Simulation summary

supported Mo_5 cluster on bare m-WO3(001), most stable configuration found, no reaction with the surface | r2SCAN+rVV10 (remark: this method missed its lab check; an atom lies within the surface; may include a change of the surface itself; includes the cost of raising sunken adatoms to the surface; rests on an intact structure that is metastable against reacting with the surface) | reaction energy for cluster(N) → cluster(N−1) + isolated adatom, all adsorbed -0.25 eV
a 5-atom Mn cluster on monolayer MoS2, lowest form found, unreacted with the surface | rev-vdW-DF2 (remark: the same calculation in r2SCAN+rVV10 missed its lab check; rests on an intact structure that is metastable against reacting with the surface) | reaction energy for cluster(N) → cluster(N−1) + isolated adatom, all adsorbed 1.14 eV
Cu_6 on bare Si(100)-p(2×2) with tilted (buckled) dimers, most stable configuration found, no reaction with the surface | rev-vdW-DF2 (remark: the same calculation in r2SCAN+rVV10 missed its lab check; may include a change of the surface itself; an atom lies within the surface; includes the cost of raising sunken adatoms to the surface; the intact adatom is only metastable; rests on an intact structure that is metastable against reacting with the surface) | reaction energy for cluster(N) → cluster(N−1) + isolated adatom, all adsorbed 0.71 eV
a 3-atom Nb cluster on bare GaAs(110), lowest form found, unreacted with the surface | r2SCAN+rVV10 (remark: this method missed its lab check; an atom lies within the surface; rests on an intact structure that is metastable against reacting with the surface; the flat form isn't level) | reaction energy for cluster(N) → cluster(N−1) + isolated adatom, all adsorbed 2.58 eV
4-atom Ag cluster on the β-Si3N4(10-10) surface with NH2 and NH groups at 4.5 and 4.5 per nm², respectively, most stable configuration found, no reaction with the surface | rev-vdW-DF2 (remark: the same calculation in r2SCAN+rVV10 missed its lab check; may include a change of the surface itself) | reaction energy for cluster(N) → cluster(N−1) + isolated adatom, all adsorbed 1.83 eV